| formula | system | functional | remark | result |
|---|---|---|---|---|
| amorphous Ga-Zn oxide (Ga:Zn = 1:1) | Zn atom (bonded to 4 O at 1.90 to 2.09 Å), defect-free, quenched sample 6 | LAK on r2SCAN geometries | such values missed their lab check; a learned potential made the glass | C_Q(⁶⁷Zn) 19.5 MHz |
| amorphous Ga-Zn oxide (Ga:Zn = 2:1) | Zn atom (bonded to 4 O at 1.90 to 2.02 Å), defect-free, quenched sample 4 | LAK on r2SCAN geometries | such values missed their lab check; a learned potential made the glass | C_Q(⁶⁷Zn) 12.3 MHz |
| amorphous In-Zn oxide (In:Zn = 1:5) | Zn atom (bonded to 4 O; 3.23 Å from the defect) at an O vacancy holding one H (charge -1; as H on metal; the missing O was bonded to 2 In and 1 Zn; nearest metals In at 1.7 Å, Zn at 1.8 Å, In at 2.6 Å, Zn at 2.8 Å and In at 3.0 Å) | HSE06 on r2SCAN geometries | such values missed their lab check; a learned potential made the glass; it may ionize in a larger cell; metals trap two of the electrons, and in HSE06 such forms are almost never as stable as charge +1 | C_Q(⁶⁷Zn) -22.7 MHz |
| In-Zn-O in the amorphous phase (In:Zn at. ratio 1:2) | Zn atom (bonded to 4 O; 2.30 Å from the defect) at an O vacancy holding two H (charge +2; as one H on metal and a hydroxyl; the missing O was bonded to 2 In and 2 Zn; nearest metals In at 2.1 Å, Zn at 2.1 Å, Zn at 2.4 Å, In at 2.8 Å and Zn at 3.0 Å) | r²SCAN | such values missed their lab check; a learned potential made the glass | C_Q(⁶⁷Zn) -26.4 MHz; asymmetry ηQ of the quadrupole coupling tensor 0.39 |
| amorphous In-Zn oxide (In:Zn = 1:1) | Zn atom (neighbours O at 1.97, 1.98, 2.02 and 2.10 Å; nearest metal Zn at 2.95 Å; 2.08 Å from the defect) at an O vacancy (charge +2; the missing O was bonded to 2 In and 2 Zn; nearest metals Zn at 2.1 Å, In at 2.3 Å, Zn at 2.5 Å, In at 3.0 Å and In at 3.6 Å) | LAK on r2SCAN geometries | such values missed their lab check; a learned potential made the glass; includes a lasting rearrangement of the glass | C_Q(⁶⁷Zn) 26.7 MHz; asymmetry ηQ of the quadrupole coupling tensor 0.31 |
| amorphous oxide with a metal composition of In:Ga:Zn = 2:3:1 | Zn atom (bonded to 3 O; to 4 O without the defect; 3.52 Å from the defect) at an O vacancy with one H 6.0 Å away (charge -1; as H on metal; the missing O was bonded to 1 In and 2 Ga; the metals nearest to the vacant site are In at 2.0 Å, Zn at 2.3 Å, Ga at 2.5 Å, Ga at 3.0 Å and In at 3.1 Å) | LAK on r2SCAN geometries | such values missed their lab check; a learned potential made the glass; it may ionize in a larger cell; metals trap two of the electrons, and in HSE06 such forms are almost never as stable as charge +1 | C_Q(⁶⁷Zn) 56.9 MHz |
| amorphous oxide with a metal composition of In:Ga:Zn = 1:3:6 | Zn atom (bonded to 4 O; 3.79 Å from the defect) at an O vacancy holding two H (charge 0; as two H on metals; the missing O was bonded to 4 Zn; nearest metals Zn at 1.8 Å, Zn at 2.1 Å, Zn at 2.4 Å, Zn at 2.8 Å and Ga at 3.4 Å) | LAK on r2SCAN geometries | such values missed their lab check; a learned potential made the glass | C_Q(⁶⁷Zn) 17.7 MHz |
| amorphous Ga-Zn oxide (Ga:Zn = 1:2) | Zn atom (bonded to 3 O and 1 H; to 4 O without the defect; 1.71 Å from the defect) at an O vacancy holding one H (charge +1; as H on metal; the missing O was bonded to 4 Zn; nearest metals Zn at 1.7 Å, Zn at 1.9 Å, Zn at 2.1 Å, Zn at 2.4 Å and Zn at 3.4 Å) | r²SCAN | such values missed their lab check; a learned potential made the glass | C_Q(⁶⁷Zn) 18.7 MHz; asymmetry ηQ of the quadrupole coupling tensor 0.46 |
| Ga-Zn-O in the amorphous phase (Ga:Zn at. ratio 1:5) | Zn atom (bonded to 4 O; 3.83 Å from the defect) at interstitial H (charge -1; as a hydroxyl; nearest metals Ga at 2.4 Å, Zn at 2.6 Å, Zn at 2.7 Å, Zn at 2.8 Å and Zn at 2.8 Å) | HSE06 on r2SCAN geometries | such values missed their lab check; a learned potential made the glass; metals trap two of the electrons, and in HSE06 such forms are almost never as stable as charge +1; includes a lasting rearrangement of the glass | C_Q(⁶⁷Zn) 18.3 MHz |
| amorphous In-Ga-Zn oxide (In:Ga:Zn = 2:1:1) | Zn atom (bonded to 5 O at 1.96 to 2.32 Å), defect-free, quenched sample 8 | LAK on r2SCAN geometries | such values missed their lab check; a learned potential made the glass | C_Q(⁶⁷Zn) 30.4 MHz |
| In-Zn-O in the amorphous phase (In:Zn at. ratio 1:3) | Zn atom (bonded to 4 O at 1.91 to 1.97 Å), pristine structure from quench run 7 | LAK on r2SCAN geometries | such values missed their lab check; a learned potential made the glass | C_Q(⁶⁷Zn) -15.7 MHz |
| amorphous oxide with a metal composition of In:Ga:Zn = 5:1:3 | Zn atom (bonded to 5 O at 2.00 to 2.17 Å), pristine structure from quench run 5 | LAK on r2SCAN geometries | such values missed their lab check; a learned potential made the glass | C_Q(⁶⁷Zn) -21.6 MHz |
| amorphous oxide with a metal composition of In:Ga:Zn = 4:2:3 | Zn atom (bonded to 4 O; 3.61 Å from the defect) at an O vacancy (charge +2; the missing O was bonded to 2 In, 1 Ga and 1 Zn; nearest metals In at 2.1 Å, Zn at 2.3 Å, Ga at 2.5 Å, In at 2.7 Å and In at 3.4 Å) | HSE06 on r2SCAN geometries | such values missed their lab check; a learned potential made the glass | C_Q(⁶⁷Zn) 28.9 MHz |
| amorphous oxide with a metal composition of In:Ga:Zn = 2:1:3 | Zn atom (bonded to 4 O; to 3 O without the defect; 3.27 Å from the defect) at interstitial H (charge -1; as a hydroxyl; nearest metals Zn at 2.2 Å, In at 2.4 Å, In at 2.6 Å, Zn at 2.7 Å and Zn at 2.8 Å) | LAK on r2SCAN geometries | such values missed their lab check; a learned potential made the glass; it may ionize in a larger cell; metals trap two of the electrons, and in HSE06 such forms are almost never as stable as charge +1 | C_Q(⁶⁷Zn) 30.6 MHz |
| amorphous In-Ga-Zn oxide (In:Ga:Zn = 1:4:1) | Zn atom (bonded to 4 O; 3.65 Å from the defect) at an O vacancy holding two H (charge +2; as one H on metal and a hydroxyl; the missing O was bonded to 1 In, 1 Ga and 1 Zn; nearest metals Ga at 2.1 Å, Zn at 2.2 Å, In at 2.7 Å, Ga at 2.8 Å and Zn at 3.1 Å) | LAK on r2SCAN geometries | such values missed their lab check; a learned potential made the glass | C_Q(⁶⁷Zn) 22.5 MHz |
| amorphous In-Ga-Zn oxide (In:Ga:Zn = 2:1:2) | Zn atom (bonded to 4 O at 1.87 to 2.23 Å), defect-free, quenched sample 5 | r2SCAN with semicore states | such values missed their lab check; a learned potential made the glass | C_Q(⁶⁷Zn) 32.4 MHz |